With r2SCAN, we obtain for V5WMn6 (space group Cmmm) a V-3d N(E_F) per eV per V atom of 0.68, a W-5d N(E_F) per eV per W atom of 0.79 and a Mn-3d N(E_F) per eV per Mn atom of 0.43.
Calculations on InIrO4 (space group I4_1md) with r2SCAN yield an In-5s N(E_F) per eV per In atom of 0.004, an In-5p N(E_F) per eV per In atom of 0.003, an Ir-5d N(E_F) per eV per Ir atom of 0.15 and an O-2p N(E_F) per eV per O atom of 0.041.